Simulation summary

Formula; Symmetry; Functional; Mean distance from the Sn site to its first shell of neighbours [Å]
Sn2H2Cl4; #14; r²SCAN+rVV10; 1.700